the third transition state in the aqueous cleavage of the Si-O bond of SiF3-OB(OH)3⁻ (a cluster model of borosilicate glass) by water, 3 further explicit waters, in pure water, associative path; at this point: H transfer; B3LYP-D4/C-PCM; Si–O distance to the leaving group: 1.681 Å; magnitude of the imaginary frequency ν‡: 651 1/cm
the first intermediate in the aqueous cleavage of the Si-O bond of Si(OH)3-OZr(OH)3 (a cluster model of a silicate of Zr) by water (helped by H3PO4), 3 further explicit waters, etchant at 1 mol/L, associative path; at this point: adduct; B3LYP-D4/C-PCM; Si–O distance to the leaving group: 1.691 Å